Sc2InN3 (space group P2/m), Ge substituting for In, 1 in 4 by r2SCAN+D3(BJ) -> substitution energy 1.44 eV
Au<sub>2</sub>Ag<sub>3</sub>In<sub>2</sub> (space group C2/m, no. 12), Pd-for-Ag substitution (next to 5 Ag, 4 Au and 3 In), on 1 of 12 sublattice sites by BEEF-vdW (remark: doubtful: it includes the strain energy of another functional's geometry) -> substitution energy -0.47 eV
CrB-type ScSi (space group Cmcm), Au substituting for Sc, 1 in 14 by r2SCAN+rVV10 (remark: doubtful: it includes the strain energy of another functional's geometry) -> substitution energy 2.55 eV
stannite Cu<sub>2</sub>ZnSnS<sub>4</sub>, Hf-for-Zn substitution, on 1 of 4 sublattice sites by HSE06 -> substitution energy 0.01 eV
MgHg<sub>2</sub>Te<sub>3</sub> (space group P3m1, no. 156), Se-for-Te substitution (site 3 of 6), on 1 of 18 sublattice sites by PBEsol -> substitution energy -0.25 eV
UIr<sub>2</sub>Si<sub>2</sub> (space group I4/mmm, no. 139), Sr-for-U substitution, on 1 of 6 sublattice sites by LDA (remark: doubtful: it includes the strain energy of another functional's geometry) -> substitution energy -0.41 eV
Ga<sub>2</sub>AlP<sub>3</sub> (space group P3m1, no. 156), In-for-Al substitution (site 1 of 2), on 1 of 8 sublattice sites by r2SCAN (remark: doubtful: it includes the strain energy of another functional's geometry) -> substitution energy 0.93 eV
In<sub>3</sub>S<sub>4</sub> (space group I4<sub>1</sub>/amd, no. 141), Cr-for-In substitution (6-fold site), on 1 of 12 sublattice sites by MACE-MPA-0 (machine-learned potential) -> substitution energy -0.49 eV
Ti<sub>3</sub>TaIn<sub>2</sub> (space group P4/mmm, no. 123), vanadium-for-Ta substitution, on 1 of 4 sublattice sites by r2SCAN -> substitution energy 0.06 eV
Sr<sub>2</sub>TiRuO<sub>6</sub> (space group Fm-3m, no. 225), Ba-for-Sr substitution, on 1 of 8 sublattice sites by r2SCAN -> substitution energy 0.22 eV
Sn<sub>3</sub>Ge<sub>2</sub>Si<sub>7</sub> (space group P3m1, no. 156), Pb-for-Sn substitution (site 3 of 3), on 1 of 9 sublattice sites by SevenNet-l3i5 (machine-learned potential) -> substitution energy 0.86 eV
Ag<sub>3</sub>PSe<sub>4</sub> (space group Pmn2<sub>1</sub>, no. 31), Cr-for-Ag substitution (site 2 of 2), on 1 of 12 sublattice sites by HSE06 (remark: doubtful: it includes the strain energy of another functional's geometry) -> substitution energy -0.18 eV
Zr<sub>2</sub>FePtSb<sub>2</sub> (space group I-42d, no. 122), Mn-for-Fe substitution, on 1 of 4 sublattice sites by MACE-MPA-0+D3(BJ) (machine-learned potential) -> substitution energy 0.73 eV
Mg<sub>2</sub>Cu<sub>3</sub>Ga (space group P6<sub>3</sub>/mmc, no. 194), Li-for-Ga substitution, on 1 of 6 sublattice sites by HSE06 (remark: doubtful: it includes the strain energy of another functional's geometry) -> substitution energy 0.91 eV
Mg<sub>2</sub>GeO<sub>4</sub> (space group Fd-3m, no. 227), Te-for-Mg substitution, on 1 of 16 sublattice sites by r2SCAN -> substitution energy 9.80 eV
chalcopyrite-type CuPN<sub>2</sub>, Bi-for-Cu substitution, on 1 of 8 sublattice sites by WC (remark: doubtful: it includes the strain energy of another functional's geometry) -> substitution energy 6.32 eV
InSbF<sub>6</sub> (space group C2/m, no. 12), Pb-for-In substitution, on 1 of 4 sublattice sites by PBEsol (remark: doubtful: it relaxed to a cell whose proportions differ from the given one's by over 8%) -> substitution energy 1.68 eV
beta-GaTe, Ta-for-Te substitution, on 1 of 16 sublattice sites by HSE06+D3(BJ) (remark: doubtful: it includes the strain energy of another functional's geometry) -> substitution energy 4.99 eV
LaAl<sub>3</sub>Ge<sub>2</sub> (space group P6<sub>3</sub>/mmc, no. 194), Zn-for-Al substitution (7-fold site), on 1 of 18 sublattice sites by r2SCAN -> substitution energy -0.03 eV
CsKZnSn (space group P2<sub>1</sub>/m, no. 11), Si-for-Sn substitution, on 1 of 8 sublattice sites by PBEsol -> substitution energy 0.65 eV
Ba2WAlO6 (space group Fm-3m), Ga substituting for Al, 1 in 4 by r2SCAN -> substitution energy 2.99 eV
HgCN<sub>2</sub> (space group P2<sub>1</sub>/c, no. 14), Bi-for-Hg substitution, on 1 of 8 sublattice sites by rVV10 (remark: doubtful) -> substitution energy -0.24 eV
Au<sub>7</sub>Bi (space group Fm-3m, no. 225), Sn-for-Bi substitution, on 1 of 4 sublattice sites by PET-OMAD-S (machine-learned potential) -> substitution energy -0.72 eV
TiRh<sub>5</sub> (space group Cmmm, no. 65), Mn-for-Ti substitution, on 1 of 6 sublattice sites by PBEsol -> substitution energy 2.16 eV
AgZn<sub>4</sub>In (space group F-43m, no. 216), Ga-for-Zn substitution, on 1 of 16 sublattice sites by PBEsol (remark: doubtful) -> substitution energy 0.18 eV
CrAl<sub>5</sub> (space group C2/c, no. 15), Mo-for-Cr substitution, on 1 of 6 sublattice sites by MACE-MPA-0 (machine-learned potential) -> substitution energy -0.93 eV
Ca<sub>2</sub>ScAgTe<sub>4</sub> (space group P2/m, no. 10), Cu-for-Ca substitution (site 2 of 2), on 1 of 8 sublattice sites by SCAN+rVV10 (remark: doubtful: it includes the strain energy of another functional's geometry) -> substitution energy 4.17 eV
La<sub>4</sub>Te<sub>7</sub> (space group Cmm2, no. 35), Br-for-Te substitution (5-fold site), on 1 of 21 sublattice sites by r2SCAN (remark: doubtful) -> substitution energy -0.49 eV
Hf<sub>5</sub>Te<sub>4</sub> (space group I4/m, no. 87), Sr-for-Hf substitution (13-fold site), on 1 of 15 sublattice sites by HSE06 -> substitution energy 0.94 eV
LiO2Cl, S substituting for Cl in a sheet, 1 in 8 by PET-OMat-S (machine-learned potential) -> substitution energy -2.30 eV
La<sub>8</sub>PtAs<sub>3</sub>Te<sub>4</sub> (space group R-3m, no. 166), S-for-Te substitution (site 1 of 2), on 1 of 8 sublattice sites by PET-OMAD-S (machine-learned potential) -> substitution energy -0.73 eV
rutile GeO<sub>2</sub>, Be-for-Ge substitution, on 1 of 16 sublattice sites by PBEsol -> substitution energy 2.69 eV